Computed values

We ran EAM (force field) on tetragonal WMoCuAl₅ intermetallic [#123] and found that its VRH shear modulus G is 33.14 GPa, its modulus of elasticity (Hill average) is 89.28 GPa, its second-order elastic constant C11 is 128.0 GPa, its second-order elastic constant C12 is 97.84 GPa, its second-order elastic constant C13 is 79.32 GPa and its second-order elastic constant C33 is 113.5 GPa.

We ran SevenNet-l3i5 (machine-learned potential) on monoclinic lanthanum yttrium tantalum oxide LaYTa₂O₈ [#3] and found that its VRH shear modulus G is 57.93 GPa, its modulus of elasticity (Hill average) is 150.2 GPa, its VRH Poisson's ratio is 0.296, its longitudinal wave velocity of the polycrystalline aggregate is 5.196 km/s, its transverse elastic wave velocity in the polycrystal is 2.795 km/s and its Debye temperature from elastic constants is 391.2 K.

When tetragonal ordered Sc₀.₅In₀.₂₅Al₀.₂₅N [#123] is calculated with PET-OMAD-S (machine-learned potential), the VRH shear modulus G is 129.8 GPa, the modulus of elasticity (Hill average) is 318.4 GPa, the second-order elastic constant C11 is 408.9 GPa, the second-order elastic constant C12 is 81.91 GPa, the second-order elastic constant C13 is 116.9 GPa and the second-order elastic constant C33 is 304.2 GPa.

We ran SevenNet-0 (machine-learned potential) on orthorhombic RuMnPtNi intermetallic [#47] and found that its VRH shear modulus G is 64.63 GPa, its modulus of elasticity (Hill average) is 174.8 GPa, its VRH Poisson's ratio is 0.353, its longitudinal wave velocity of the polycrystalline aggregate is 4.691 km/s, its transverse elastic wave velocity in the polycrystal is 2.238 km/s and its Debye temperature from elastic constants is 317.2 K.

When B4P3N [P-43m] is calculated with PBE+D3, the VRH shear modulus G is 186.2 GPa, the modulus of elasticity (Hill average) is 421.5 GPa, the second-order elastic constant C11 is 396.2 GPa, the second-order elastic constant C12 is 87.90 GPa and the second-order elastic constant C44 is 211.3 GPa.

When zinc-blende ZnS [F-43m] is calculated with DFT-PBEsol, the VRH shear modulus G is 34.61 GPa, the modulus of elasticity (Hill average) is 90.51 GPa, the second-order elastic constant C11 is 106.4 GPa, the second-order elastic constant C12 is 64.38 GPa and the second-order elastic constant C44 is 48.40 GPa. Measurements on it find a shear modulus of 31.2 GPa (β), a Young's modulus of 74.5 GPa (zinc blende), a C11 of 107.9 GPa (cubic, single crystal, 298 K), a C12 of 64.6 GPa (cubic) and a C44 of 46.2 GPa (cubic ZnS structure).

We ran DFT (LDA) on orthorhombic ordered In₀.₅Ga₀.₂₅Al₀.₂₅Sb [#25] and found that its VRH shear modulus G is 27.09 GPa, its modulus of elasticity (Hill average) is 69.08 GPa, its VRH Poisson's ratio is 0.275, its empirical Vickers hardness estimate is 4.090 GPa and its longitudinal wave velocity of the polycrystalline aggregate is 3.990 km/s.

When orthorhombic niobium molybdenum nitride NbMoN₂ [#25] is calculated with PET-OMat-S (machine-learned potential), the VRH shear modulus G is 182.1 GPa and the modulus of elasticity (Hill average) is 463.8 GPa.

When monoclinic B₂NP [#8] is calculated with PBE+D3(BJ), the VRH shear modulus G is 111.1 GPa, the modulus of elasticity (Hill average) is 279.7 GPa, the VRH Poisson's ratio is 0.258, the longitudinal wave velocity of the polycrystalline aggregate is 10.86 km/s, the transverse elastic wave velocity in the polycrystal is 6.200 km/s and the Debye temperature from elastic constants is 966.4 K.

When orthorhombic MgSb₂O₆ [#65] is calculated with MACE-MPA-0 (machine-learned potential), the VRH shear modulus G is 84.24 GPa, the modulus of elasticity (Hill average) is 212.4 GPa, the relative energy E_rel (reference: P42/mnm ordering) is 62.65 meV atom⁻¹, the VRH Poisson's ratio is 0.261, the longitudinal wave velocity of the polycrystalline aggregate is 6.759 km/s and the transverse elastic wave velocity in the polycrystal is 3.846 km/s.

When trigonal scandium aluminum nitride Sc₂AlN₃ [#164] is calculated with PET-MAD-S 1.6 (machine-learned potential), the VRH shear modulus G is 163.8 GPa, the modulus of elasticity (Hill average) is 391.5 GPa, the second-order elastic constant C11 is 445.0 GPa, the second-order elastic constant C12 is 111.8 GPa, the second-order elastic constant C13 is 82.41 GPa and the second-order elastic constant C33 is 483.9 GPa.

We ran MEAM (force field) on CrFe2Co2Ni7 [P-4m2] and found that its VRH shear modulus G is 82.27 GPa, its modulus of elasticity (Hill average) is 215.7 GPa, its second-order elastic constant C11 is 270.3 GPa, its second-order elastic constant C12 is 152.0 GPa, its second-order elastic constant C13 is 150.4 GPa and its second-order elastic constant C33 is 262.6 GPa.

When orthorhombic ordered Si₀.₅Ge₀.₅O₂ [#65] is calculated with DFT-PBEsol, the VRH shear modulus G is 166.6 GPa, the modulus of elasticity (Hill average) is 414.3 GPa, the VRH Poisson's ratio is 0.244, the longitudinal wave velocity of the polycrystalline aggregate is 9.687 km/s and the transverse elastic wave velocity in the polycrystal is 5.638 km/s.

When monoclinic ordered ZnSe₀.₅Te₀.₅ [#3] is calculated with Stillinger-Weber (force field) (remark: doubtful: it relaxed to a cell whose proportions differ from the given one's by over 8%), the VRH shear modulus G is 24.80 GPa and the modulus of elasticity (Hill average) is 68.32 GPa.

We ran MACE-MPA-0 (machine-learned potential) on cubic Ir₃Pt intermetallic [#221] (in the unit cell of Ni₃Pt) and found that its VRH shear modulus G is 378.6 GPa, its modulus of elasticity (Hill average) is 996.3 GPa, its second-order elastic constant C11 is 1306 GPa, its second-order elastic constant C12 is 699.9 GPa, its second-order elastic constant C44 is 439.1 GPa and its VRH Poisson's ratio is 0.316.

When rock-salt ScN [Fm-3m] is calculated with DFT (LDA), the VRH shear modulus G is 171.5 GPa, the modulus of elasticity (Hill average) is 408.1 GPa, the second-order elastic constant C11 is 442.5 GPa, the second-order elastic constant C12 is 107.8 GPa, the second-order elastic constant C44 is 174.3 GPa and the VRH Poisson's ratio is 0.190.